Simulation summary

When Zr5GaSn3 [P63/mcm] (r2SCAN structure) is calculated with LAK, the ballistic-limit conductance per cross-sectional area, current crossing the (0001) plane is 0.473 ×10¹⁵ S/m², the ballistic-limit conductance per cross-sectional area, current crossing the (10-10) plane is 0.247 ×10¹⁵ S/m², the ballistic-limit conductance per cross-sectional area, current crossing the (11-20) plane is 0.250 ×10¹⁵ S/m² and the ballistic-limit conductance per cross-sectional area, current crossing the (10-11) plane is 0.415 ×10¹⁵ S/m².
When h-ScRuSi (r2SCAN structure) is calculated with GGA-PBEsol, the ballistic-limit conductance per cross-sectional area, current crossing the (0001) plane is 0.439 ×10¹⁵ S/m², the ballistic-limit conductance per cross-sectional area, current crossing the (10-10) plane is 0.116 ×10¹⁵ S/m², the ballistic-limit conductance per cross-sectional area, current crossing the (11-20) plane is 0.116 ×10¹⁵ S/m² and the ballistic-limit conductance per cross-sectional area, current crossing the (10-11) plane is 0.387 ×10¹⁵ S/m².
When ZrCuGe [Pnma] (r2SCAN structure, axes b < a < c) is calculated with GGA-PBEsol, the ballistic-limit conductance per cross-sectional area, current crossing the (111) plane is 0.357 ×10¹⁵ S/m².
When SnTaS$_2$ (tin tantalum sulfide) [P6$_3$/mmc] (r2SCAN structure) is calculated with GGA-PBEsol, the ballistic-limit conductance per cross-sectional area, current crossing the (0001) plane is 0.114 ×10¹⁵ S/m², the ballistic-limit conductance per cross-sectional area, current crossing the (10-10) plane is 0.346 ×10¹⁵ S/m², the ballistic-limit conductance per cross-sectional area, current crossing the (11-20) plane is 0.329 ×10¹⁵ S/m² and the ballistic-limit conductance per cross-sectional area, current crossing the (10-11) plane is 0.347 ×10¹⁵ S/m².
We ran r²SCAN on the Hf-Sn compound Hf$_5$Sn$_3$ [P6$_3$/mcm] (r2SCAN structure) and found that its ballistic-limit conductance per cross-sectional area, current crossing the (0001) plane is 0.353 ×10¹⁵ S/m², its ballistic-limit conductance per cross-sectional area, current crossing the (10-10) plane is 0.224 ×10¹⁵ S/m², its ballistic-limit conductance per cross-sectional area, current crossing the (11-20) plane is 0.222 ×10¹⁵ S/m² and its ballistic-limit conductance per cross-sectional area, current crossing the (10-11) plane is 0.318 ×10¹⁵ S/m².
We ran r²SCAN on NaAuSn [Pnma] (r2SCAN structure, axes b < a < c) and found that its ballistic-limit conductance per cross-sectional area, current crossing the (111) plane is 0.316 ×10¹⁵ S/m².
We ran HSE on YNiSi (yttrium nickel silicide) [Pnma] (r2SCAN structure, axes b < a < c) and found that its ballistic-limit conductance per cross-sectional area, current crossing the (111) plane is 0.550 ×10¹⁵ S/m².
When the Ca-Mg-Pd compound Ca$_2$MgPd$_2$ [Immm] is calculated with RPBE (remark: not checked against measurements), the ballistic-limit conductance per cross-sectional area, current crossing the (001) plane is 0.414 ×10¹⁵ S/m², the ballistic-limit conductance per cross-sectional area, current crossing the (100) plane is 0.510 ×10¹⁵ S/m², the ballistic-limit conductance per cross-sectional area, current crossing the (010) plane is 0.505 ×10¹⁵ S/m², the ballistic-limit conductance per cross-sectional area, current crossing the (110) plane is 0.526 ×10¹⁵ S/m², the ballistic-limit conductance per cross-sectional area, current crossing the (101) plane is 0.524 ×10¹⁵ S/m² and the ballistic-limit conductance per cross-sectional area, current crossing the (011) plane is 0.499 ×10¹⁵ S/m².